DFT results

Compound; Space group; Method; Result
B10 C10 Li14 Pt5; R-3m; optB88-vdW; ΔEf -0.47 eV per atom
Co2 Y1 Zr1; Amm2; DFT (PBEsol); net magnetic moment μ 0.00 μB/atom